First-principles data

According to HSE06 hybrid DFT, Sc2Rh4InAl (space group P4/mmm, no. 123) has a volume of 15.5 Å^3/atom. According to rev-vdW-DF2, ordered GeSe0.5Te0.5 (space group Pmc21, no. 26) has a volume of 26.1 Å^3/atom.